Relaxed structures from a DFT study of Co on Al's site in InAl3As4 (P-43m)

They can include metastable forms and reference structures, such as a clean host or a free molecule. Learned potentials proposed many of the starting structures, and made any amorphous part.

A periodic cell (Al17As24CoIn6, atomic moments summing to 1.9 μB), relaxed in r2SCAN with forces of up to 0.20 eV/Å left:
48
Lattice="-5.7807 -5.7807 5.7807 -5.7807 5.7807 5.7807 -5.7807 0 -11.5614" pbc="T T T"
As -7.284 -1.473 -10.042
As -10.024 -1.49 -7.295
As -7.279 1.634 -7.314
As -10.094 4.291 -7.247
Al -8.636 -2.891 -5.808
In -5.773 0.066 -5.827
Al -8.71 2.898 -5.751
In -11.563 -5.711 -5.738
In -11.572 -0.075 -5.748
As -7.254 -1.486 -4.318
As -10.08 1.472 -4.264
As -10.072 -4.142 -4.235
As -13.058 -1.625 -4.233
Co -11.571 -2.893 -2.889
Al -14.442 -0.051 -2.873
Al -8.686 -0.053 -2.907
Al -2.892 -0.004 -2.89
Al -11.565 2.895 -2.89
Al -5.81 2.887 -2.894
As -10.071 -1.636 -1.551
As -7.257 -4.263 -1.493
As -4.267 -1.517 -1.504
As -13.046 1.472 -1.514
As -7.317 1.481 -1.517
As -10.057 4.303 -1.523
Al -8.646 -2.897 0.019
In -11.545 -0.076 -0.04
In -5.791 -0.007 -0.013
Al -8.681 2.894 -0.016
As -10.056 -4.266 1.514
As -13.098 -1.484 1.514
As -7.273 -1.504 1.515
As -10.056 1.476 1.473
As -4.308 1.516 1.492
As -7.293 4.267 1.505
Al -5.758 -2.892 2.893
Al -8.674 -0.004 2.891
Al -14.459 0.065 2.894
Al -2.884 0.063 2.884
Al -11.546 2.888 2.866
Al -5.801 2.885 2.916
As -7.289 -4.266 4.269
As -10.072 -1.509 4.264
As -7.291 1.474 4.312
Al -8.698 -2.898 5.762
In -11.551 -0.007 5.789
Al -8.664 2.893 5.801
As -10.031 1.482 7.3

A periodic cell (Al17As24CoIn6, atomic moments summing to 3.2 μB), relaxed in r2SCAN with forces of up to 0.12 eV/Å left:
48
Lattice="-5.7807 -5.7807 5.7807 -5.7807 5.7807 5.7807 -5.7807 0 -11.5614" pbc="T T T"
As -7.283 1.565 -7.34
As -10.07 4.291 -7.264
In -11.568 -5.753 -5.752
Al -8.67 -2.892 -5.778
In -5.774 0.03 -5.815
Al -8.676 2.887 -5.781
In -11.565 -0.042 -5.747
As -7.276 -1.484 -4.298
As -10.064 1.5 -4.275
As -10.067 -4.215 -4.219
As -13.064 -1.561 -4.209
Co -11.563 -2.901 -2.888
Al -8.671 -0.001 -2.895
Al -2.89 0.003 -2.89
Al -11.564 2.893 -2.889
Al -5.782 2.889 -2.891
As -10.06 -1.564 -1.569
As -7.271 -4.276 -1.508
As -4.275 -1.509 -1.513
As -13.068 1.503 -1.504
As -7.288 1.503 -1.505
As -10.05 4.278 -1.511
Al -8.665 -2.89 -0.013
In -11.559 -0.038 -0.039
In -5.782 -0.004 -0.005
Al -8.67 2.89 -0.001
As -10.054 -4.269 1.499
As -13.069 -1.505 1.501
As -7.288 -1.502 1.501
As -1.512 -1.499 1.511
As -10.057 1.483 1.482
As -4.293 1.504 1.51
As -7.286 4.275 1.51
Al -5.785 -2.892 2.89
Al -14.449 0.01 2.886
Al -8.672 -0.003 2.891
Al -2.896 0.009 2.896
Al -11.559 2.888 2.868
Al -5.789 2.887 2.912
As -7.292 -4.267 4.285
As -10.054 -1.507 4.276
As -4.276 -1.51 4.277
As -7.289 1.483 4.301
Al -8.678 -2.888 5.796
In -11.558 -0.004 5.781
Al -8.674 2.892 5.783
As -10.057 1.504 7.287
Al -8.676 -0.003 8.676

A periodic cell (Al17As24CoIn6, charge +2), relaxed in r2SCAN:
48
Lattice="-5.7807 -5.7807 5.7807 -5.7807 5.7807 5.7807 -5.7807 0 -11.5614" pbc="T T T"
As -7.231 1.634 -7.403
Al -8.672 -2.837 -5.783
In -11.551 -0.034 -5.76
In -5.731 0.045 -5.825
Al -8.675 2.942 -5.776
As -7.266 -1.47 -4.311
As -10.062 1.506 -4.295
As -10.127 -4.14 -4.145
As -13.002 -1.631 -4.14
Co -11.568 -2.887 -2.882
Al -8.665 0.01 -2.947
Al -2.891 -0.009 -2.892
Al -11.565 2.901 -2.89
Al -5.788 2.885 -2.87
Al -14.458 0.006 -2.832
As -10.121 -1.635 -1.64
As -7.249 -4.271 -1.51
As -15.861 -1.472 -1.468
As -4.269 -1.517 -1.518
As -13.07 1.512 -1.483
As -7.308 1.486 -1.51
As -10.047 4.272 -1.511
Al -8.656 -2.939 -0.006
In -11.576 -0.033 -0.027
In -5.788 -0.024 -0.024
In -0.051 0.048 0.04
Al -8.662 2.881 0.005
As -10.06 -4.262 1.513
As -13.073 -1.488 1.517
As -7.298 -1.514 1.483
As -1.517 -1.504 1.511
As -10.041 1.463 1.475
As -4.316 1.511 1.51
As -7.289 4.268 1.515
Al -2.898 0.018 2.844
Al -11.543 2.885 2.85
Al -5.776 -2.898 2.867
Al -14.448 0.018 2.94
Al -8.67 -0.025 2.889
Al -5.805 2.888 2.93
As -7.287 -4.26 4.268
As -10.041 -1.516 4.291
As -4.276 -1.492 4.266
As -7.302 1.463 4.306
Al -8.687 -2.937 5.787
In -11.549 -0.024 5.797
Al -8.681 2.88 5.776
As -10.035 1.483 7.289

A periodic cell (Al17As24CoIn6, charge +2, atomic moments summing to 1.8 μB), relaxed in r2SCAN with forces of up to 0.19 eV/Å left:
48
Lattice="-5.7807 -5.7807 5.7807 -5.7807 5.7807 5.7807 -5.7807 0 -11.5614" pbc="T T T"
As -7.301 -1.496 -10.03
As -7.307 1.656 -7.4
As -10.055 -1.503 -7.279
As -10.108 4.323 -7.228
Al -8.633 -2.855 -5.799
In -5.714 0.065 -5.848
Al -8.713 2.928 -5.762
In -11.554 -0.076 -5.717
As -7.242 -1.454 -4.335
As -10.073 1.496 -4.28
As -10.044 -4.121 -4.149
As -13.081 -1.622 -4.132
Co -11.566 -2.915 -2.891
Al -8.641 0.006 -2.945
Al -2.886 -0.005 -2.891
Al -11.563 2.894 -2.889
Al -5.787 2.883 -2.882
Al -14.488 0.006 -2.836
As -10.051 -1.626 -1.644
As -7.239 -4.265 -1.524
As -4.257 -1.52 -1.519
As -13.058 1.499 -1.499
As -7.296 1.492 -1.512
As -10.042 4.282 -1.53
In -11.572 -0.076 -0.068
Al -8.626 -2.922 -0.018
In -5.784 -0.019 -0.025
Al -8.668 2.885 -0.009
In -0.066 0.061 0.061
As -10.045 -4.244 1.499
As -13.07 -1.5 1.501
As -7.282 -1.506 1.487
As -10.038 1.448 1.456
As -4.323 1.513 1.525
As -7.298 4.266 1.515
Al -11.527 2.886 2.837
Al -5.778 -2.893 2.878
Al -14.416 0.007 2.916
Al -8.675 -0.04 2.891
Al -2.926 0.008 2.867
Al -5.824 2.884 2.943
As -7.298 -4.237 4.284
As -10.062 -1.515 4.289
As -7.31 1.446 4.325
Al -8.718 -2.919 5.799
In -11.555 -0.017 5.795
Al -8.675 2.883 5.794
As -10.05 1.494 7.295

A periodic cell (Al17As24CoIn6, charge +2, atomic moments summing to 3.1 μB), relaxed in r2SCAN with forces of up to 0.25 eV/Å left:
48
Lattice="-5.7807 -5.7807 5.7807 -5.7807 5.7807 5.7807 -5.7807 0 -11.5614" pbc="T T T"
As -7.281 -1.487 -10.041
As -10.026 -1.492 -7.303
As -7.28 1.668 -7.336
Al -8.618 -2.873 -5.816
In -11.55 -0.076 -5.753
In -5.737 0.059 -5.829
Al -8.73 2.915 -5.744
As -7.249 -1.475 -4.32
As -10.073 1.474 -4.257
As -10.068 -4.118 -4.21
As -13.066 -1.633 -4.194
Co -11.565 -2.899 -2.892
Al -14.464 -0.041 -2.864
Al -8.667 -0.042 -2.915
Al -2.889 -0.025 -2.889
Al -11.564 2.891 -2.89
Al -5.811 2.883 -2.882
As -10.065 -1.632 -1.577
As -7.258 -4.249 -1.507
As -4.261 -1.516 -1.495
As -13.06 1.479 -1.522
As -7.315 1.484 -1.512
As -10.058 4.287 -1.518
Al -8.645 -2.899 0.02
In -11.573 -0.073 -0.033
In -5.779 -0.01 -0.007
Al -8.68 2.882 -0.011
As -10.049 -4.252 1.527
As -13.102 -1.484 1.522
As -7.278 -1.502 1.507
As -10.054 1.461 1.465
As -4.302 1.531 1.511
As -7.296 4.267 1.497
Al -5.762 -2.894 2.876
Al -14.452 0.035 2.923
Al -8.674 -0.015 2.886
Al -2.887 0.034 2.861
Al -11.526 2.89 2.863
Al -5.818 2.886 2.921
As -7.296 -4.249 4.258
As -10.068 -1.508 4.265
As -7.294 1.456 4.316
As -4.322 4.304 4.321
In -5.824 -5.717 5.819
Al -8.7 -2.898 5.755
In -11.557 -0.015 5.781
Al -8.66 2.884 5.794
As -10.031 1.49 7.293

A periodic cell (Al17As24CoIn6, charge +4), relaxed in r2SCAN:
48
Lattice="-5.7807 -5.7807 5.7807 -5.7807 5.7807 5.7807 -5.7807 0 -11.5614" pbc="T T T"
As -7.241 1.673 -7.431
Al -8.676 -2.835 -5.784
In -5.715 0.011 -5.801
Al -8.686 2.943 -5.774
In -11.547 -0.03 -5.745
As -7.272 -1.459 -4.299
As -10.062 1.52 -4.293
As -13.07 4.265 -4.261
As -10.128 -4.099 -4.112
As -13 -1.613 -4.132
Co -11.576 -2.888 -2.884
Al -8.676 0.008 -2.939
Al -2.892 -0.01 -2.892
Al -11.571 2.886 -2.889
Al -5.8 2.888 -2.856
Al -14.465 0.006 -2.842
As -10.14 -1.618 -1.645
As -7.286 -4.251 -1.526
As -4.249 -1.518 -1.507
As -13.088 1.526 -1.484
As -7.313 1.49 -1.501
As -10.066 4.258 -1.517
Al -8.681 -2.913 -0.023
In -11.599 -0.033 -0.041
In -5.794 -0.025 -0.019
In -0.072 0.013 0.021
Al -8.686 2.878 -0.005
As -10.07 -4.233 1.514
As -13.072 -1.483 1.517
As -7.302 -1.518 1.471
As -10.043 1.456 1.478
As -4.284 1.527 1.534
As -7.316 4.268 1.5
Al -2.898 -0.025 2.849
Al -5.778 -2.89 2.855
Al -8.679 -0.056 2.891
Al -14.459 -0.022 2.943
Al -11.533 2.879 2.863
Al -5.835 2.878 2.916
As -7.29 -4.23 4.265
As -10.048 -1.527 4.302
As -4.291 -1.485 4.272
As -7.322 1.458 4.302
Al -8.673 -2.911 5.81
In -11.557 -0.025 5.787
Al -8.67 2.877 5.795
As -10.047 1.488 7.284
As -10.089 -1.465 10.078

A periodic cell (Al17As24CoIn6, charge +4, atomic moments summing to 1.6 μB), relaxed in r2SCAN with forces of up to 0.22 eV/Å left:
48
Lattice="-5.7807 -5.7807 5.7807 -5.7807 5.7807 5.7807 -5.7807 0 -11.5614" pbc="T T T"
As -7.245 1.66 -7.413
As -10.09 4.308 -7.245
Al -8.648 -2.837 -5.8
In -11.534 -0.04 -5.772
In -5.71 0.037 -5.829
Al -8.698 2.935 -5.769
As -7.264 -1.47 -4.302
As -10.061 1.494 -4.278
As -13.063 4.274 -4.266
As -10.1 -4.115 -4.113
As -13.038 -1.638 -4.107
Co -11.566 -2.885 -2.889
Al -8.655 0.004 -2.936
Al -2.882 -0.014 -2.888
Al -11.562 2.892 -2.892
Al -5.797 2.878 -2.869
Al -14.485 0.009 -2.833
As -10.103 -1.629 -1.648
As -7.257 -4.257 -1.524
As -4.253 -1.513 -1.508
As -13.079 1.511 -1.502
As -7.317 1.493 -1.502
As -10.05 4.262 -1.509
Al -8.656 -2.927 -0.015
In -11.6 -0.038 -0.024
In -5.773 -0.018 -0.026
In -0.068 0.041 0.027
Al -8.672 2.876 0.014
As -10.053 -4.249 1.524
As -13.082 -1.497 1.518
As -7.301 -1.509 1.484
As -10.044 1.455 1.472
As -4.297 1.53 1.53
As -7.299 4.268 1.51
Al -2.888 -0.005 2.84
Al -5.77 -2.893 2.856
Al -8.681 -0.034 2.882
Al -11.522 2.886 2.855
Al -5.819 2.885 2.931
Al -14.436 -0.012 2.95
As -7.28 -4.24 4.263
As -10.056 -1.514 4.283
As -4.268 -1.494 4.259
As -7.315 1.449 4.307
Al -8.689 -2.923 5.762
In -11.553 -0.032 5.796
Al -8.667 2.88 5.78
As -10.039 1.497 7.279

A periodic cell (Al17As24CoIn6, charge -2, atomic moments summing to 1.8 μB), relaxed in r2SCAN with forces of up to 0.18 eV/Å left:
48
Lattice="-5.7807 -5.7807 5.7807 -5.7807 5.7807 5.7807 -5.7807 0 -11.5614" pbc="T T T"
As -7.286 -1.492 -10.051
Al -8.638 0.027 -8.607
As -7.207 1.59 -7.381
As -10.041 -1.515 -7.26
In -5.849 0.032 -5.84
Al -8.647 2.821 -5.828
In -11.492 -5.75 -5.727
Al -8.697 -2.959 -5.731
In -11.602 -0.058 -5.737
As -7.276 -1.514 -4.282
As -10.058 1.481 -4.276
As -10.137 -4.194 -4.179
Al -5.789 -2.894 -2.892
Co -11.566 -2.766 -2.897
Al -8.684 -0.038 -2.862
Al -2.893 0.017 -2.888
Al -11.564 2.877 -2.891
As -7.29 -4.286 -1.506
As -10.043 -1.571 -1.528
As -4.275 -1.505 -1.503
As -13.068 1.483 -1.503
As -7.281 1.509 -1.512
As -10.056 4.284 -1.511
Al -8.666 -2.863 -0.001
In -11.52 -0.058 -0.048
In -5.784 0.006 0.007
Al -8.68 2.897 -0.011
As -10.062 -4.29 1.481
As -13.083 -1.512 1.477
As -7.271 -1.501 1.531
As -10.066 1.504 1.494
As -4.273 1.496 1.511
As -7.29 4.28 1.505
Al -14.485 0.027 2.829
Al -11.572 -2.887 2.852
Al -5.777 -2.886 2.93
Al -8.672 0.018 2.891
Al -5.78 2.887 2.893
As -10.073 -1.504 4.248
As -7.284 -4.289 4.303
As -7.281 1.505 4.289
As -4.285 4.262 4.279
Al -8.681 -2.863 5.784
In -11.557 0.004 5.772
Al -8.665 2.898 5.796
As -7.307 -1.562 7.305
As -10.067 1.511 7.295
Al -8.663 -0.034 8.644

A periodic cell (Al17As24CoIn6, charge -4), relaxed in r2SCAN:
48
Lattice="-5.7807 -5.7807 5.7807 -5.7807 5.7807 5.7807 -5.7807 0 -11.5614" pbc="T T T"
Al -8.614 0.023 -8.589
As -7.167 1.621 -7.432
As -10.039 -1.53 -7.263
Al -8.613 2.779 -5.853
In -5.91 0.024 -5.84
Al -8.711 -2.998 -5.728
As -7.316 -1.538 -4.257
As -10.053 1.468 -4.292
As -13.041 4.293 -4.281
As -10.153 -4.166 -4.155
As -12.947 -1.671 -4.155
Al -14.362 -0.067 -2.97
Co -11.55 -2.919 -2.905
Al -5.81 -2.893 -2.886
Al -2.886 0.02 -2.897
Al -11.554 2.845 -2.899
Al -8.744 -0.067 -2.829
As -10.154 -1.672 -1.645
As -7.307 -4.284 -1.507
As -15.791 -1.541 -1.542
As -4.283 -1.493 -1.508
As -13.052 1.466 -1.507
As -7.289 1.519 -1.513
As -10.067 4.292 -1.514
In -11.467 -0.092 -0.086
Al -8.732 -2.835 -0.044
In -17.199 0.02 0.036
In -5.784 0.026 0.013
Al -8.684 2.917 -0.012
As -10.072 -4.3 1.477
As -13.067 -1.526 1.46
As -7.291 -1.494 1.52
As -10.074 1.53 1.504
As -4.239 1.498 1.496
As -7.268 4.29 1.495
Al -14.492 0.02 2.794
Al -11.562 -2.878 2.852
Al -5.772 -2.879 2.913
Al -8.665 0.053 2.887
Al -5.742 2.889 2.873
As -7.26 -4.301 4.288
As -10.039 -1.5 4.251
As -7.255 1.533 4.267
Al -8.593 -2.836 5.811
In -5.853 -0.094 5.845
In -11.545 0.024 5.754
Al -8.646 2.917 5.781
As -10.041 1.518 7.282

A periodic cell (Al17As24CoIn6, charge -3, atomic moments summing to 1.3 μB), relaxed in r2SCAN with forces of up to 0.19 eV/Å left:
48
Lattice="-5.7807 -5.7807 5.7807 -5.7807 5.7807 5.7807 -5.7807 0 -11.5614" pbc="T T T"
As -7.267 -1.479 -10.056
Al -8.636 0.043 -8.618
As -7.211 1.606 -7.386
As -10.022 -1.519 -7.274
As -10.043 4.247 -7.293
In -5.872 0.042 -5.827
Al -8.649 2.793 -5.821
Al -8.689 -2.987 -5.749
As -7.293 -1.528 -4.281
As -10.069 1.46 -4.278
As -10.126 -4.178 -4.186
As -12.999 -1.635 -4.194
Co -11.557 -2.902 -2.899
Al -5.795 -2.889 -2.891
Al -14.398 -0.07 -2.937
Al -8.721 -0.073 -2.853
Al -2.891 0.019 -2.893
Al -11.561 2.857 -2.895
As -10.119 -1.637 -1.593
As -7.295 -4.269 -1.496
As -4.28 -1.496 -1.502
As -13.049 1.461 -1.51
As -7.303 1.504 -1.512
As -10.072 4.298 -1.513
In -11.497 -0.091 -0.057
Al -8.707 -2.836 -0.017
In -17.246 0.039 0.031
In -5.789 0.019 0.01
Al -8.688 2.913 -0.015
As -10.068 -4.283 1.493
As -13.095 -1.515 1.478
As -7.28 -1.495 1.53
As -10.07 1.518 1.495
As -4.262 1.513 1.49
As -7.28 4.287 1.498
Al -14.483 0.041 2.83
Al -11.584 -2.88 2.861
Al -5.762 -2.881 2.912
Al -8.67 0.039 2.89
Al -5.767 2.889 2.886
As -10.062 -1.5 4.246
As -7.274 -4.285 4.282
As -7.269 1.515 4.287
Al -8.63 -2.836 5.791
In -5.834 -0.097 5.826
In -11.55 0.017 5.763
Al -8.652 2.912 5.792
As -10.04 1.505 7.288

A periodic cell (Al17As24CoIn6, charge -1, atomic moments summing to 2.5 μB), relaxed in r2SCAN with forces of up to 0.14 eV/Å left:
48
Lattice="-5.7807 -5.7807 5.7807 -5.7807 5.7807 5.7807 -5.7807 0 -11.5614" pbc="T T T"
Al -8.666 0.013 -8.642
As -10.058 -1.51 -7.275
As -7.264 1.547 -7.329
In -11.531 -5.76 -5.751
Al -8.681 -2.916 -5.762
In -5.811 0.022 -5.816
Al -8.664 2.864 -5.797
In -11.588 -0.036 -5.749
As -7.281 -1.498 -4.284
As -10.062 1.498 -4.277
As -10.084 -4.233 -4.231
As -13.045 -1.548 -4.226
Co -11.564 -2.891 -2.889
Al -5.788 -2.891 -2.899
Al -8.687 -0.017 -2.878
Al -2.892 0.011 -2.889
Al -11.565 2.888 -2.89
As -10.079 -1.552 -1.553
As -7.283 -4.279 -1.502
As -4.277 -1.505 -1.509
As -13.067 1.499 -1.503
As -7.289 1.506 -1.507
As -10.054 4.283 -1.51
Al -8.684 -2.871 -0.018
In -11.536 -0.035 -0.037
In -5.784 0.002 0.001
Al -8.675 2.896 -0.004
As -10.058 -4.279 1.491
As -13.068 -1.505 1.492
As -7.289 -1.504 1.507
As -1.508 -1.494 1.509
As -10.062 1.5 1.495
As -4.28 1.502 1.505
As -7.286 4.279 1.508
Al -11.565 -2.891 2.878
Al -5.784 -2.891 2.903
Al -14.461 0.015 2.862
Al -8.672 0.007 2.891
Al -5.779 2.889 2.899
As -7.288 -4.278 4.292
As -10.055 -1.508 4.272
As -7.284 1.501 4.288
As -4.281 4.278 4.283
Al -8.66 -2.87 5.802
In -11.556 0 5.777
Al -8.67 2.896 5.787
As -10.058 1.507 7.289
Al -8.659 -0.017 8.659

A periodic cell (Al17As24CoIn6, charge +1, atomic moments summing to 1.1 μB), relaxed in r2SCAN with forces of up to 0.23 eV/Å left:
48
Lattice="-5.7807 -5.7807 5.7807 -5.7807 5.7807 5.7807 -5.7807 0 -11.5614" pbc="T T T"
As -7.3 -1.493 -10.039
As -7.292 1.634 -7.391
As -10.049 -1.507 -7.281
As -10.105 4.316 -7.233
In -5.738 0.072 -5.869
Al -8.634 -2.867 -5.79
Al -8.704 2.917 -5.778
In -11.597 -5.708 -5.708
In -11.563 -0.081 -5.724
As -7.234 -1.463 -4.339
As -10.069 1.49 -4.286
As -10.051 -4.149 -4.171
As -13.064 -1.625 -4.143
Al -8.645 -0.007 -2.95
Co -11.563 -2.906 -2.893
Al -2.888 -0.005 -2.893
Al -11.561 2.896 -2.894
Al -5.783 2.878 -2.894
Al -14.475 -0.007 -2.841
As -10.056 -1.631 -1.643
As -7.225 -4.282 -1.516
As -4.263 -1.523 -1.52
As -13.054 1.492 -1.503
As -7.3 1.487 -1.521
As -10.036 4.284 -1.533
In -11.555 -0.079 -0.072
Al -8.631 -2.932 -0.026
In -5.79 -0.022 -0.026
Al -8.667 2.883 -0.012
As -10.044 -4.263 1.49
As -13.068 -1.503 1.492
As -7.288 -1.516 1.486
As -10.044 1.45 1.456
As -4.333 1.498 1.51
As -7.292 4.262 1.512
Al -11.532 2.885 2.84
Al -5.779 -2.9 2.883
Al -14.414 0.021 2.904
Al -8.671 -0.027 2.887
Al -2.92 0.021 2.868
Al -5.809 2.885 2.934
As -7.296 -4.258 4.286
As -10.052 -1.522 4.283
As -7.294 1.449 4.318
Al -8.708 -2.928 5.802
In -11.543 -0.022 5.795
Al -8.671 2.881 5.786
As -10.041 1.49 7.296

A periodic cell (Al17As24CoIn6, charge +1, atomic moments summing to 2.5 μB), relaxed in r2SCAN with forces of up to 0.18 eV/Å left:
48
Lattice="-5.7807 -5.7807 5.7807 -5.7807 5.7807 5.7807 -5.7807 0 -11.5614" pbc="T T T"
As -7.286 -1.481 -10.039
As -10.029 -1.491 -7.3
As -7.296 1.653 -7.339
As -10.095 4.298 -7.24
Al -8.63 -2.875 -5.822
In -5.743 0.066 -5.823
In -11.557 -0.078 -5.742
Al -8.716 2.913 -5.74
As -7.256 -1.478 -4.325
As -10.08 1.475 -4.264
As -10.055 -4.129 -4.218
As -13.08 -1.635 -4.205
Co -11.564 -2.901 -2.89
Al -14.461 -0.032 -2.861
Al -8.669 -0.032 -2.917
Al -2.889 -0.01 -2.891
Al -11.564 2.895 -2.889
Al -5.807 2.887 -2.885
As -10.052 -1.635 -1.568
As -7.255 -4.257 -1.501
As -4.262 -1.52 -1.508
As -13.047 1.477 -1.515
As -7.309 1.482 -1.512
As -10.056 4.296 -1.523
Al -8.632 -2.905 0.022
In -11.565 -0.073 -0.041
In -5.783 -0.012 -0.018
Al -8.676 2.89 -0.015
As -10.053 -4.255 1.518
As -13.095 -1.487 1.519
As -7.271 -1.5 1.51
As -10.048 1.464 1.466
As -4.311 1.52 1.502
As -7.295 4.264 1.507
Al -5.76 -2.891 2.881
Al -14.449 0.049 2.912
Al -8.675 -0.018 2.891
Al -2.895 0.048 2.866
Al -11.538 2.886 2.856
Al -5.81 2.881 2.926
As -7.291 -4.253 4.264
As -10.073 -1.509 4.269
As -7.299 1.459 4.32
In -5.816 -5.717 5.815
Al -8.712 -2.907 5.759
In -11.557 -0.009 5.79
Al -8.667 2.888 5.799
As -10.037 1.483 7.295

A periodic cell (Al17As24CoIn6, charge +1, atomic moments summing to 3.8 μB), relaxed in r2SCAN with forces of up to 0.11 eV/Å left:
48
Lattice="-5.7807 -5.7807 5.7807 -5.7807 5.7807 5.7807 -5.7807 0 -11.5614" pbc="T T T"
As -7.29 -1.509 -10.049
As -7.244 1.576 -7.34
Al -8.664 -2.879 -5.779
In -11.558 -0.024 -5.761
In -5.759 0.002 -5.802
Al -8.682 2.903 -5.781
As -7.279 -1.489 -4.288
As -10.054 1.5 -4.278
As -10.109 -4.2 -4.213
As -13.034 -1.554 -4.207
Co -11.566 -2.9 -2.887
Al -8.67 -0.003 -2.896
Al -2.889 -0.009 -2.89
Al -11.563 2.884 -2.891
Al -5.788 2.887 -2.882
As -10.091 -1.555 -1.57
As -7.284 -4.266 -1.522
As -4.272 -1.507 -1.507
As -13.076 1.504 -1.502
As -7.288 1.497 -1.498
As -10.051 4.267 -1.513
Al -8.672 -2.887 -0.012
In -11.567 -0.021 -0.022
In -5.775 -0.006 0.004
In -0.02 0.006 0.015
Al -8.668 2.885 0.003
As -10.056 -4.26 1.504
As -13.068 -1.501 1.503
As -7.29 -1.503 1.497
As -10.051 1.485 1.489
As -4.278 1.514 1.525
As -7.287 4.277 1.504
Al -5.779 -2.892 2.88
Al -14.455 -0.004 2.891
Al -8.673 -0.009 2.89
Al -2.89 -0.008 2.89
Al -11.549 2.889 2.872
Al -5.8 2.888 2.909
As -7.29 -4.257 4.278
As -10.053 -1.508 4.279
As -4.279 -1.507 4.279
As -7.295 1.484 4.294
As -4.288 4.288 4.287
Al -8.673 -2.887 5.792
In -11.565 -0.006 5.771
Al -8.676 2.886 5.781
As -10.058 1.498 7.281
Al -8.676 -0.004 8.678

A periodic cell (Al17As24CoIn6, charge +3, atomic moments summing to 1 μB), relaxed in r2SCAN with forces of up to 0.20 eV/Å left:
48
Lattice="-5.7807 -5.7807 5.7807 -5.7807 5.7807 5.7807 -5.7807 0 -11.5614" pbc="T T T"
As -7.251 1.649 -7.419
Al -8.658 -2.842 -5.796
In -11.542 -0.043 -5.75
In -5.715 0.03 -5.82
Al -8.681 2.936 -5.771
As -7.263 -1.469 -4.315
As -10.059 1.503 -4.291
As -13.069 4.268 -4.269
As -10.097 -4.124 -4.134
As -13.024 -1.631 -4.139
Co -11.564 -2.898 -2.887
Al -8.653 0.008 -2.944
Al -2.884 -0.014 -2.894
Al -11.561 2.89 -2.892
Al -5.786 2.882 -2.871
Al -14.468 0.004 -2.841
As -10.096 -1.635 -1.644
As -7.261 -4.262 -1.523
As -15.861 -1.474 -1.472
As -4.255 -1.522 -1.519
As -13.068 1.508 -1.495
As -7.298 1.49 -1.506
As -10.048 4.264 -1.517
Al -8.646 -2.93 -0.005
In -11.58 -0.043 -0.04
In -5.781 -0.032 -0.028
In -0.056 0.029 0.029
Al -8.665 2.877 0.001
As -10.056 -4.253 1.508
As -13.065 -1.496 1.51
As -7.283 -1.513 1.482
As -10.033 1.452 1.471
As -4.294 1.517 1.521
As -7.294 4.264 1.51
Al -2.899 -0.012 2.844
Al -11.534 2.879 2.846
Al -5.769 -2.898 2.865
Al -14.438 -0.01 2.935
Al -8.669 -0.046 2.888
Al -5.813 2.877 2.927
As -7.282 -4.249 4.268
As -10.049 -1.519 4.288
As -4.276 -1.497 4.27
As -7.308 1.453 4.305
Al -8.689 -2.928 5.784
In -11.551 -0.03 5.792
Al -8.672 2.874 5.78
As -10.041 1.486 7.282

A periodic cell (Al17As24CoIn6, charge +3, atomic moments summing to 2.4 μB), relaxed in r2SCAN with forces of up to 0.23 eV/Å left:
48
Lattice="-5.7807 -5.7807 5.7807 -5.7807 5.7807 5.7807 -5.7807 0 -11.5614" pbc="T T T"
As -7.294 -1.499 -10.034
As -7.298 1.666 -7.399
As -10.046 -1.506 -7.288
In -5.705 0.066 -5.858
Al -8.62 -2.857 -5.795
Al -8.726 2.927 -5.767
In -11.542 -0.077 -5.739
As -7.237 -1.454 -4.329
As -10.068 1.491 -4.27
As -10.049 -4.116 -4.138
As -13.078 -1.625 -4.108
Co -11.566 -2.905 -2.895
Al -8.637 -0.002 -2.942
Al -2.885 -0.015 -2.889
Al -11.564 2.893 -2.89
Al -5.79 2.879 -2.879
Al -14.498 0.003 -2.831
As -10.058 -1.623 -1.654
As -7.238 -4.261 -1.527
As -4.255 -1.516 -1.508
As -13.067 1.5 -1.507
As -7.306 1.494 -1.51
As -10.044 4.274 -1.525
In -11.584 -0.076 -0.054
Al -8.636 -2.921 -0.023
In -5.777 -0.015 -0.017
Al -8.672 2.88 -0.002
In -0.076 0.069 0.063
As -10.041 -4.243 1.51
As -13.082 -1.501 1.507
As -7.294 -1.508 1.486
As -10.045 1.447 1.455
As -4.32 1.522 1.531
As -7.298 4.267 1.509
Al -11.515 2.89 2.845
Al -5.78 -2.896 2.868
Al -14.417 -0.001 2.929
Al -8.677 -0.031 2.884
Al -2.916 0.001 2.857
Al -5.827 2.889 2.94
As -7.297 -4.236 4.276
As -10.056 -1.513 4.285
As -7.307 1.441 4.325
As -4.336 4.325 4.337
Al -8.708 -2.918 5.785
In -11.556 -0.025 5.789
Al -8.668 2.882 5.788
As -10.044 1.499 7.29
